PBEsol predicts that Si substituting for S (site 1 of 3) in 6H-ZnS in P63mc (1 in 24) (remark: doubtful: the moment doesn't fit the electron count, so bands are partly filled on this k-mesh) has a total spin moment per cell of 0.625 Bohr magnetons and a highest spin magnetic moment among all atomic sites of 0.148 Bohr magnetons.
r²SCAN+rVV10 predicts that Ag substituting for Cd in Cs4CdZnPb2 in C2/m (1 in 4) has a total spin moment per cell of 1 Bohr magnetons and a highest spin magnetic moment among all atomic sites of 0.085 Bohr magnetons.
r²SCAN gives Si at the Se position (Si_Se) in B1 magnesium selenide (1 out of 27) a total spin moment per cell of 2 Bohr magnetons.
HSE06 predicts that a neutral Tl vacancy defect (Vac_Tl) (10-fold site) in tetragonal CoTl3Cl5 in I4/mcm (36 atoms per supercell) has a total spin moment per cell of 13 Bohr magnetons.
r²SCAN+rVV10 gives a neutral Mg vacancy defect (Vac_Mg) (site 1 of 2) in rhombohedral ordered Mg0.4Cd0.6S in R3m (30 atoms per supercell) a total spin moment per cell of 1.984 Bohr magnetons and a highest spin magnetic moment among all atomic sites of 0.351 Bohr magnetons.
r²SCAN gives a neutral O interstitial (O_i) in trigonal VMnInF6 in P312 (27 atoms per supercell) a total spin moment per cell of 19 Bohr magnetons and a highest spin magnetic moment among all atomic sites of 4.391 Bohr magnetons.
r²SCAN gives Se at the Cl position (Se_Cl) (site 2 of 2) in rhombohedral SnTl2SrCl6 in R3 (1 out of 18) a total spin moment per cell of 1 Bohr magnetons and a highest spin magnetic moment among all atomic sites of 0.279 Bohr magnetons.
r²SCAN gives Ga at the Si position (Ga_Si) in cubic caesium hexafluorosilicate (Cs2SiF6) in Fm-3m (1 out of 4) a total spin moment per cell of 0.999 Bohr magnetons and a highest spin magnetic moment among all atomic sites of 0.126 Bohr magnetons.
r²SCAN gives Li at the Si position (Li_Si) (site 3 of 5) in 15R-silicon carbide (1 out of 35) a total spin moment per cell of 3 Bohr magnetons and a highest spin magnetic moment among all atomic sites of 0.371 Bohr magnetons.
r²SCAN predicts that Ge at the Mn position (Ge_Mn) in orthorhombic MnRbFrF5 in Pmmm (1 out of 4) (remark: doubtful: the cell isn't fully relaxed) has a total spin moment per cell of 5 Bohr magnetons and a highest spin magnetic moment among all atomic sites of 4.326 Bohr magnetons.
PBEsol gives Cu at the Ag position (Cu_Ag) in tetragonal silver iron sulfide (AgFeS2) in I-42d (1 out of 16) (remark: doubtful) a total spin moment per cell of 0.118 Bohr magnetons and a highest spin magnetic moment among all atomic sites of 2.823 Bohr magnetons.
PBEsol gives Co at the Nb position (Co_Nb) in monoclinic niobia (Nb2O5) in C2/m (dopant: Co, 12.5%) a total spin moment per cell of 4 Bohr magnetons and a highest spin magnetic moment among all atomic sites of 2.216 Bohr magnetons.
r²SCAN predicts that In at the Mn position (In_Mn) in trigonal MnLaCsCl6 in P312 (1 out of 6) has a total spin moment per cell of 26 Bohr magnetons and a highest spin magnetic moment among all atomic sites of 4.587 Bohr magnetons.
SOGGA gives Si at the Zn position (Si_Zn) in hexagonal zinc metatitanate (1 out of 8) a total spin moment per cell of 2 Bohr magnetons and a highest spin magnetic moment among all atomic sites of 0.276 Bohr magnetons.
r²SCAN predicts that Ga at the Zn position (Ga_Zn) in rhombohedral Zn3Si3WO12 in R3 (1 out of 6) has a total spin moment per cell of 1 Bohr magnetons and a highest spin magnetic moment among all atomic sites of 0.417 Bohr magnetons.
LDA predicts that Se at the Br position (Se_Br) in hexagonal YHBrI in P63mc (1 out of 8) (remark: doubtful) has a total spin moment per cell of 0.489 Bohr magnetons and a highest spin magnetic moment among all atomic sites of 0.090 Bohr magnetons.
r²SCAN+D3(BJ) gives Sb at the Ti position (Sb_Ti) in trigonal Ti2HfBa3O9 in P-3m1 (1 out of 6) a total spin moment per cell of 1 Bohr magnetons and a highest spin magnetic moment among all atomic sites of 0.182 Bohr magnetons.
optB88-vdW gives P substituting for Se (site 3 of 4) in WMo3Se8 in P-6m2 (12.5% P) (remark: doubtful) a total spin moment per cell of 0.193 Bohr magnetons and a highest spin magnetic moment among all atomic sites of 0.081 Bohr magnetons.
LDA gives As at the Se position (As_Se) in orthorhombic SnSSe in I212121 (dopant: As, 25%) a total spin moment per cell of 1 Bohr magnetons and a highest spin magnetic moment among all atomic sites of 0.352 Bohr magnetons.
LDA+U gives Mg at the Si position (Mg_Si) in orthorhombic copper metasilicate (CuSiO3) in Pmma (dopant: Mg, 12.5%) (remark: not the ground state) a total spin moment per cell of 6.015 Bohr magnetons and a highest spin magnetic moment among all atomic sites of 0.684 Bohr magnetons.
PBEsol predicts that In at the Sn position (In_Sn) (site 3 of 4) in hexagonal Sn5AlMn6Zr in P-6m2 (1 out of 15) (remark: doubtful) has a total spin moment per cell of 36.44 Bohr magnetons.
r²SCAN+D3(BJ)-ATM predicts that Ba at the La position (Ba_La) in lanthanum stannate pyrochlore (1 out of 8) (remark: doubtful: the moment doesn't fit the electron count, so bands are partly filled on this k-mesh) has a total spin moment per cell of 0.738 Bohr magnetons and a highest spin magnetic moment among all atomic sites of 0.066 Bohr magnetons.
PBEsol gives a neutral Ag vacancy defect (Vac_Ag) in a sheet of CoAgCl3 (20 atoms per supercell) (remark: not the ground state) a total spin moment per cell of 13 Bohr magnetons and a highest spin magnetic moment among all atomic sites of 2.446 Bohr magnetons.
r²SCAN+rVV10 gives Co substituting for Fe in Ca2LaFeO6 in R-3 (1 in 4) (remark: not the ground state) a total spin moment per cell of 11 Bohr magnetons and a highest spin magnetic moment among all atomic sites of 2.548 Bohr magnetons.
r²SCAN+rVV10 predicts that Pb at the Sc position (Pb_Sc) (site 3 of 3) in B-type scandium(III) oxide (1 out of 12) has a total spin moment per cell of 0.917 Bohr magnetons and a highest spin magnetic moment among all atomic sites of 0.184 Bohr magnetons.
OFR2 predicts that a neutral Cl interstitial in AlSCl in P21/m (48-atom cell) (remark: doubtful) has a total spin moment per cell of 0.000 Bohr magnetons and a highest spin magnetic moment among all atomic sites of 0.000 Bohr magnetons.
r²SCAN predicts that a neutral Y vacancy defect (Vac_Y) in monoclinic Al2ScYN4 in P2/m (32 atoms per supercell) (remark: doubtful: the moment doesn't fit the electron count, so bands are partly filled on this k-mesh) has a total spin moment per cell of 2.536 Bohr magnetons and a highest spin magnetic moment among all atomic sites of 0.264 Bohr magnetons.
rVV10 predicts that W at the Sn position (W_Sn) in 1T-tin(IV) sulfide (1 out of 9) (remark: doubtful: the moment doesn't fit the electron count, so bands are partly filled on this k-mesh) has a total spin moment per cell of 1.333 Bohr magnetons and a highest spin magnetic moment among all atomic sites of 0.572 Bohr magnetons.
LDA gives a neutral Te vacancy in Cs2TeI4 in I4/mmm (28-atom cell) (remark: doubtful) a total spin moment per cell of 0.000 Bohr magnetons.
r²SCAN+D3(BJ) gives Zr at the Y position (Zr_Y) (next to 1 Cl) in monoclinic Y2I2Cl in C2/m (1 out of 12) a total spin moment per cell of 1 Bohr magnetons and a highest spin magnetic moment among all atomic sites of 0.576 Bohr magnetons.
r²SCAN+rVV10 gives Cu at the Fe position (Cu_Fe) in cubic WFeBa2O6 in Fm-3m (1 out of 4) a total spin moment per cell of 13 Bohr magnetons and a highest spin magnetic moment among all atomic sites of 3.815 Bohr magnetons.
HSE06 gives N at the O position (N_O) (site 4 of 5) in monoclinic TiTa2O6 in C2/m (dopant: N, 4.17%) a total spin moment per cell of 6.994 Bohr magnetons and a highest spin magnetic moment among all atomic sites of 1.048 Bohr magnetons.